Simulation summary

Calculations on the Sc-Ag-Al compound ScAg₂Al₃ [P6/mmm, No. 191] (same cell size and shape as ScCu₂Al₃) with DFT-PBEsol yield a density of states within about 0.2 eV of the Fermi level of 0.272 states/eV per atom.

With vdW-DF-cx, we obtain for the Sr-Ag-Cu compound SrAg₂Cu [R3m, No. 160] a density of states within about 0.2 eV of the Fermi level of 0.376 states/eV per atom and a mean Fermi velocity of 7.736 10⁵ m/s.

Calculations on Ti₃Ru₃GeSi₂ [P-62m, No. 189] with OFR2 yield a density of states within about 0.2 eV of the Fermi level of 0.553 states/eV per atom.

With optB86b-vdW, we obtain for In2Ga2Sb3As [P3m1] a density of states within about 0.2 eV of the Fermi level of 0.089 states/eV per atom.

With DFT-r2SCAN, we obtain for ordered Ga₀.₈Al₀.₂P₀.₂Sb₀.₈ [R3m, No. 160] a density of states within about 0.2 eV of the Fermi level of 0.030 states/eV per atom.

Calculations on the Ca-Ti-Ga compound CaTiGa [P4/nmm, No. 129] (same cell size and shape as CaScGa) with DFT-r2SCAN yield a density of states within about 0.2 eV of the Fermi level of 0.587 states/eV per atom, a Drude plasma energy (mean over directions) of 2.293 eV, a Drude plasma energy (in the basal plane) of 2.534 eV, a Drude plasma energy (along c) of 1.712 eV, a resistivity times mean free path, ρλ (mean over directions) of 28.78 10⁻¹⁶ Ω m² and a resistivity times mean free path, ρλ (in the basal plane) of 23.17 10⁻¹⁶ Ω m².

Calculations on the Mo-Ir compound Mo₅Ir [Cmmm, No. 65] with DFT-r2SCAN yield a density of states within about 0.2 eV of the Fermi level of 1.054 states/eV per atom.

Calculations on MgZrGa6 [P4/mmm] with DFT-r2SCAN yield a density of states within about 0.2 eV of the Fermi level of 0.328 states/eV per atom.

With DFT-PBEsol, we obtain for the Zr-Pd-Ga compound Zr₂PdGa [P4/mmm, No. 123] a density of states within about 0.2 eV of the Fermi level of 0.685 states/eV per atom, a shear modulus (Hill average) of 49.55 GPa, a Young's modulus (Hill average) of 132.0 GPa, an elastic constant C11 of 167.3 GPa, an elastic constant C12 of 93.87 GPa and an elastic constant C13 of 118.3 GPa.

With DFT-PBEsol, we obtain for rutile MoO₂ [P4₂/mnm, No. 136] (+1.2% [110]/[001] shear strain) a density of states within about 0.2 eV of the Fermi level of 0.546 states/eV per atom, a spin polarisation near the Fermi level of 36.17 %, a largest spin moment on one atom of 1.198 μB, an energy relative to the unstrained cell of 0.502 meV/atom and a shear stress of 1.190 GPa.

With SCAN+rVV10, we obtain for ZnCuTeF [P4/nmm, No. 129] a density of states within about 0.2 eV of the Fermi level of 0.286 states/eV per atom.

With WC, we obtain for ordered Si₀.₅Ge₀.₂₅Sn₀.₂₅ [P3m1, No. 156] (remark: doubtful: the average over energy may be far from the value at the Fermi level itself, and can even change the other way) a density of states within about 0.2 eV of the Fermi level of 0.148 states/eV per atom.

Calculations on the Pd-Au compound PdAu₅ [Cmmm, No. 65] with r2SCAN+rVV10 yield a density of states within about 0.2 eV of the Fermi level of 0.295 states/eV per atom.

Calculations on L12-ordered Ni₃Co with r2SCAN+rVV10 (remark: doubtful: the cells may be in different spin or electronic states, so their differences needn't come from the stated change) yield a density of states within about 0.2 eV of the Fermi level of 1.081 states/eV per atom, a mean Fermi velocity of 2.826 10⁵ m/s, a spin polarisation near the Fermi level of -76.67 % and a largest spin moment on one atom of 1.942 μB. When Ni3Co (Fm-3m) is measured, the ordered moment is 1.9 μB (for Co, neutron diffraction).

Calculations on Sc₂Ti₃N₄ (scandium titanium nitride) [P-3m1, No. 164] (same cell size and shape as Sc₂Hf₃N₄) with BEEF-vdW (remark: doubtful) yield a density of states within about 0.2 eV of the Fermi level of 0.541 states/eV per atom.

With MS-PBEl, we obtain for CoPtGe₂Si₂ [R-3m, No. 166] a density of states within about 0.2 eV of the Fermi level of 0.214 states/eV per atom.

With DFT-r2SCAN, we obtain for the Ti-Au-Al compound TiAu₂Al [Fm-3m, No. 225] (same cell size and shape as TiAu₂In) (remark: doubtful: the average over energy may be far from the value at the Fermi level itself, and can even change the other way) a density of states within about 0.2 eV of the Fermi level of 0.512 states/eV per atom.

With DFT-PBEsol, we obtain for the Ti-Ag compound Ti₃Ag [Pm-3n, No. 223] (under biaxial strain of -2% in the (001) plane) a density of states within about 0.2 eV of the Fermi level of 1.176 states/eV per atom, an energy relative to the unstrained cell of 11.29 meV/atom and a mean in-plane stress, positive in tension of -5.763 GPa.

Calculations on the Zr-Mo compound Zr₃Mo₂ [R-3m, No. 166] (same cell size and shape as Ti₃Mo₂) with DFT-PBEsol yield a density of states within about 0.2 eV of the Fermi level of 1.129 states/eV per atom, a Drude plasma energy (mean over directions) of 6.370 eV, a Drude plasma energy (along c) of 7.035 eV, a resistivity times mean free path, ρλ (mean over directions) of 6.366 10⁻¹⁶ Ω m², a resistivity times mean free path, ρλ (in the basal plane) of 6.932 10⁻¹⁶ Ω m² and a resistivity times mean free path, ρλ (along c) of 5.473 10⁻¹⁶ Ω m².

Calculations on V8Au [I4/mmm] (+1% biaxial strain in the (001) plane) with r2SCAN+SOC yield a density of states within about 0.2 eV of the Fermi level of 0.974 states/eV per atom.

With DFT-HSE06, we obtain for the Nb-Al compound NbAl [P6₃/mmc, No. 194] a density of states within about 0.2 eV of the Fermi level of 0.409 states/eV per atom and a mean Fermi velocity of 6.358 10⁵ m/s.

With WC, we obtain for Ca₂HfNbN₄ (calcium hafnium niobium nitride) [P2/m, No. 10] a density of states within about 0.2 eV of the Fermi level of 0.220 states/eV per atom.

With rVV10, we obtain for ordered In₂S₁.₅Se₀.₅Te [R3m, No. 160] a density of states within about 0.2 eV of the Fermi level of 0.204 states/eV per atom.

Calculations on LaAlSi₂ (lanthanum aluminum silicide) [P-3m1, No. 164] with HISS yield a density of states within about 0.2 eV of the Fermi level of 0.254 states/eV per atom.